Calculated properties

## quartz-type germanium oxide, Pt in an interstitial position (Pt_{i})
HSE06 results
remark: a lower state may be missing; a further charge may be stable; this method missed its lab check
max. stable charge state q: 3 e
lower limit of the stable charge states: 0.00 e

## rhombohedral barium titanium oxide, Co in an interstitial position (Co_{i})
DD-RSH-CAM results
remark: a lower state may be missing; the carriers may be the host's own; a charge may not be stable; a further charge may be stable; this method missed its lab check
max. stable charge state q: 5 e